With r²SCAN, we obtain for v_O-Al_Zr in monoclinic ZrO2 (charge state -1, at the O site coordinated by 4 Zr at 2.15–2.27 Å) (remark: the vacancy's electrons may be shared out unevenly) a net Bader charge of one oxygen atom located 3.5 Å from the centre of the defect of -1.37 e and a net Bader charge of one zirconium atom located 3.5 Å from the centre of the defect of 2.65 e.

Calculations on an O vacancy with added 2 H near the interface of amorphous Al2O3 on amorphous InGaZnO4 (5.1 Å into the amorphous Al2O3 from interface 1) with HSE (remark: one site in one model; a nearby site is lower; a lower state of another sort isn't counted; a lower structure may be missing; not checked against measurements) yield an Eb relative to 2 free H atoms (positive if bound), at fixed charge q = +2 of 5.58 eV and a total binding energy with respect to 2 isolated H atoms (positive = stable), Fermi level at the a-InGaZnO4 conduction band edge of 5.58 eV.

Calculations on interstitial Li at the 30° Shockley partial in Ge (space group Fd-3m) (Burgers vector 1/6⟨112⟩, line along ⟨110⟩, glide plane (111), core structure: glide set, with its core atoms paired along the line, one defect per 16.1 Å of line) with HSE06 on r2SCAN geometries (remark: the same calculation in r2SCAN missed its lab check in Si; an electronic state is unsure) yield a segregation energy to the dislocation for charge state +1, sign chosen so that positive means attraction of 0.34 eV.

Calculations on the reaction Si-O + NH3 → Si-NH2 + H-O of one molecule with one Si-O bond in glassy Si2N2O (r(Si–O) = 1.67 Å, θ(Si–O–Si) = 89°, one bond selected for low E_product, attacked Si CN = 2 (O) + 2 (N), leaving O CN = 2 (Si)) with transition-state theory on r2SCAN+rVV10 (remark: not checked against measurements; a learned potential made the glass; a higher saddle may lie on the way; no tunnelling or back reaction) yield a log10 prefactor (s⁻¹, incl. ZPE term, 900 °C) of 13.7.

With HSE, we obtain for the point defect Na_In in bixbyite In2O3 (most stable geometry for each charge state) (remark: not checked against measurements) a formation energy relative to the unstrained crystal at -1.5% hydrostatic volume strain, defect charge 0 of 39 meV, a formation energy relative to the unstrained crystal at +1.5% hydrostatic volume strain, defect charge 0 of -48 meV, a change in defect formation energy at -2% biaxial strain in the (001) plane, most favorable orientation, charge state 0 of -217 meV, a change in defect formation energy at +2% biaxial strain in the (001) plane, most favorable orientation, charge state 0 of -228 meV, a ΔE_form (-1% strain, uniaxial stress ∥ [110], q = 0, most stable orientation) of -77 meV and a ΔE_form (+1% strain, uniaxial stress ∥ [110], q = 0, most stable orientation) of -35 meV.

Calculations on a neutral Cl atom interacting with a neutral Mo atom in vacuum (lowest potential curve found, separated-atom asymptote set to zero) with scalar-relativistic LDA (remark: not checked against measurements) yield an interatomic potential at 0.6 Å of 750.7 eV, an interatomic potential at 0.7 Å of 460.3 eV, an interatomic potential at 0.8 Å of 288.5 eV, an interatomic potential at 0.9 Å of 179.3 eV, an interatomic potential at 1 Å of 111.1 eV and an interatomic potential at 1.1 Å of 70.49 eV.

Calculations on the point defect Zr_Si in α-quartz SiO2 (space group P3221) (most stable geometry for each charge state) with r²SCAN (remark: not checked against measurements) yield a relaxation volume of the defect with charge 0 of 22.0 Å³, a dE_f/dε for biaxial strain in the (001) plane, tension positive, q = 0 of -92 meV/%, a lowest slope of formation energy vs. tensile strain among defect orientations, uniaxial stress along [100], charge 0 of -68 meV/% and a strain sensitivity of the defect formation energy under [100] uniaxial tensile stress, signed maximum over orientations (q = 0) of 21 meV/%.

With transition-state theory on r2SCAN+rVV10, we obtain for one H2O molecule in non-crystalline SiC hydrogenated to 42 at.% H (cell formula Si40C44H60) (passing through one cell's bottleneck ring (9 Si, 9 C), centered 1.53 Å from the nearest glass atom before insertion, nearest contact H···H = 1.79 Å) (remark: not checked against measurements; the glass is a bond-switching model; uncertain by an order of magnitude or more; a real film may be far more permeable) a decadic logarithm of the gas permeability coefficient in mol·m⁻¹·s⁻¹·Pa⁻¹ for that cell at infinite dilution and 200 °C of -26.7 and a decadic logarithm of the gas permeability coefficient in mol·m⁻¹·s⁻¹·Pa⁻¹ for that cell at infinite dilution and 400 °C of -23.4.

With RPBE, we obtain for Nb impurity at the bcc-Mo Σ13(431)[-111] STGB (A = 1.01 nm² per solute) (remark: the same calculation in r2SCAN missed its lab check) an E_seg at the most favorable segregation site, relative to a substitutional site in bulk Mo (negative if bound) of -0.26 eV.

Calculations on the reaction Ru(EtCp)(dmpd) → Ru(EtCp)* + dmpd* (Ru(EtCp)(dmpd) = (2,4-dimethylpentadienyl)(ethylcyclopentadienyl)ruthenium) at a full inhibitor layer of butanethiol (bound by BuSH → C4H9S* + ½ H2; 5.6 per nm²), less one molecule per cell, on TiN(100) (clean surface) (lateral cell area 1.78 nm², under 10 Pa of gas) with transition-state theory on optB88-vdW//r2SCAN+rVV10 (remark: not checked against measurements; from a constrained structure, not a true saddle; its electronic state is in doubt; the final products' energy is unknown; the inhibitors move aside, over an unknown barrier; the reference layer relaxed to a lower form; with estimated vibrations) yield a log10 of the site-normalized net reaction rate in s⁻¹ at 150 °C, with competing channels neglected of -95.0, a log10 of the site-normalized net reaction rate in s⁻¹ at 250 °C, with competing channels neglected of -77.1 and a log10 of the site-normalized net reaction rate in s⁻¹ at 350 °C, with competing channels neglected of -65.0.

With LDA on r2SCAN+rVV10 geometries, we obtain for a free-standing (011) film of 8 cation layers cut from polar orthorhombic (Pca21) HfO2 (polar axis c, at -3% biaxial strain, bare) (remark: not checked against measurements; it may have no barrier to the lower form; only metastable) a vacuum level step across the film (positive-polarization side minus negative-polarization side) of -1.25 eV.

Calculations on an N atom (bonded to N and C, and to Cu of the surface) of intact adsorbed benzotriazole on bare Cu(111) (coverage 1.14 per nm²) with r2SCAN ΔSCF on r2SCAN+rVV10 geometries (remark: not checked against measurements) yield a core-level N 1s binding-energy shift (relative to N bonded to N and C in gaseous benzotriazole, after adding the adsorbate-free surface's work function) of -0.90 eV, an initial-state part of the N 1s shift (relative to N bonded to N and C in gaseous benzotriazole, after adding the adsorbate-free surface's work function) of 2.56 eV and a final-state (screening) part of the N 1s shift (relative to N bonded to N and C in gaseous benzotriazole, after adding the adsorbate-free surface's work function) of -3.46 eV.

Calculations on an O vacancy in amorphous In-Ga-Zn oxide (In:Ga:Zn = 1:4:1) (mean over samples) with HSE (remark: a learned potential made the glass; not checked against measurements; the RPA puts such levels lower in energy) yield a trap depth below EC of the (+2/0) level, with the energetically preferred site taken for each charge of 0.11 eV.

With r2SCAN on PBEsol geometries, we obtain for antisite disorder in TiAl (space group P4/mmm) (long-range order parameter 0.00, where 1 is ordered and 0 random) an approximate relative contribution of titanium to the PDOS at EF of 95 % and an approximate relative contribution of aluminum to the PDOS at EF of 5 %.

With HSE06 on r2SCAN geometries, we obtain for a Ga atom (bonded to 4 O; 3.08 Å from the defect) at interstitial H (charge -1; as a hydroxyl; nearest metals Zn at 2.5 Å, Ga at 2.8 Å, In at 2.9 Å, Zn at 3.0 Å and Ga at 3.1 Å) in amorphous InGaZnO4 quenched at 270 K/ps (remark: such values missed their lab check; a learned potential made the glass; metals trap two of the electrons, and in HSE06 such forms are almost never as stable as charge +1; includes a lasting rearrangement of the glass) a gallium-71 quadrupolar coupling C_Q of 17.2 MHz.

With HSE06 ΔSCF on r2SCAN+rVV10 geometries, we obtain for a C atom (in C10H24MoN3; bonded to 3 H and N; one of 2 alike) of the adsorbed product of the step O-H* + Mo(NtBu)2(NMe2)2 → O-Mo(NtBu)2(NMe2)* + HNMe2 on hydroxylated α-Al2O3 (0001) facet with bridge-bonded OH at a surface concentration of 15.3/nm² (surface coverage 0.73 nm⁻²) (remark: not checked against measurements; the product may have lower forms) a core-level C 1s binding-energy shift (relative to C bonded to 3 H and N in gaseous Mo(NtBu)2(NMe2)2) of -0.45 eV.